First-principles data

1. Al3Mg3PtSi2 in No. 189: r2SCAN states at the Fermi level 0.19 per eV per atom
2. Ir7Sn6Zr4 in No. 229: r2SCAN shear modulus 90.2 GPa, Young's modulus 233 GPa, Poisson ratio 0.29, density 12.8 g/cm³, hydrostatic bulk modulus 185 GPa, universal anisotropy index 0.01
3. Cr4InNiSe8 in No. 216: HSE06 calculated band gap 1.02 eV
4. Pt5Sc2Zn in No. 55: r2SCAN mean interband ε2 from 800 to 2500 nm 22
5. As2CuSe in No. 156: r²SCAN+rVV10 volume 20.9 Å³ per atom
6. cubic antiperovskite Ca3NP: HSE06 calculated least direct gap 1.63 eV, calculated band gap with spin-orbit coupling 1.62 eV
7. AgCa4Pd3 in No. 25: r2SCAN formation energy -0.59 eV per atom
8. O5SiTiZn in No. 9: r2SCAN electron effective mass 2.70 electron masses